DFT results

| Compound | Symmetry | System | Method | Remark | Result |
|---|---|---|---|---|---|
| Hf2ZrTaSi2 | Fmm2 | (110) surface, 8.9 Å film | SOGGA | - | D(E) averaged from about 0.2 eV below to about 0.2 eV above E_F 0.844 states/eV per atom |
| MnCoGe | P31m, trigonal | neutral missing cobalt atom, 27-atom cell | r²SCAN | doubtful: it relaxed to a cell whose proportions differ from the given one's by over 8% | D(E) averaged from about 0.4 eV below to about 0.4 eV above E_F 0.290 states/eV per atom; DOS spin polarization near E_F 7.43 %; net μ_spin per cell 39.73 μ_B; maximum atom-resolved spin moment 3.652 μ_B |
| Y₅Sc₃As₇P | R3m, rhombohedral | - | HSE | - | average volume per atom 22.7 Å³ per atom |
| VZn₂CdGa₃ | C2/m, monoclinic | - | r2SCAN+SOC | - | D(E) averaged from about 0.4 eV below to about 0.4 eV above E_F 0.305 states/eV per atom |
| Sc₄Ir₂CoNi | C2/m, monoclinic | - | PBEsol+DMFT | - | theoretical bandgap 0.00 eV |
| KLiMnCl₆(112̄0) surface | P312, trigonal | 6.2 Å film | HSE | - | maximum atom-resolved spin moment 3.774 μ_B |
| Pt₃Ni₅(112̄0) surface | R3m, rhombohedral | 4.0 Å film | r²SCAN | - | magnetic moment 0.78 Bohr magnetons per atom |
| Sr₃Ca₄Zn | P4/mmm, tetragonal | - | GGA-PBEsol | - | bulk modulus B 18 GPa |
| Fe₆Co | - | (112̄0)-oriented slab, about 10 Å thick ({321} on the underlying cubic axes), with Al for the outermost Fe | r²SCAN | - | E_vac − E_F 4.46 eV |
| Zr₂Ti₂CrN₅ | R3m, rhombohedral | neutral missing zirconium atom (site 2 of 2), 40-atom cell | PBEsol+DMFT | - | maximum dynamically screened moment of a d shell in the paramagnetic state 2.604 μ_B; max. instantaneous d moment 2.904 μ_B |
| In4P3As | - | (11-20) film, about 10 Å thick ({110} on the underlying cubic axes), with Sb for the outermost As | GGA-PBEsol | - | IP 5.02 eV |
| Zr₂AlSi₂(010) surface | C2/c, monoclinic | 10.4 Å film | rMS-RPBEl | doubtful: it includes the strain energy of another functional's geometry | surface energy σ 1.63 J m-2 |
| BaCa₃Al₈ | Cm, monoclinic | tin-on-aluminum substitution (site 2 of 4), 1 in 24 | r²SCAN | - | substitution energy E_sub -0.23 eV |
| PdNi₄In | F4̄3m, cubic | tin-on-indium substitution, 1 in 4 | HSE | - | D(E) averaged from about 0.4 eV below to about 0.4 eV above E_F 0.603 states/eV per atom |
| Zr4Ti3N7 | P-1 | neutral Ti vacancy (site 2 of 2), 28-atom cell | HSE | - | D(E) averaged from about 0.4 eV below to about 0.4 eV above E_F 0.243 states/eV per atom |
| Cs₂CoSeSF | P3m1, trigonal | - | PET-OMat-S (machine-learned potential) | - | E_mix (ref. Cs₂CoS₂F and Cs₂CoSe₂F, both P3̄m1) 3.222 meV atom⁻¹ |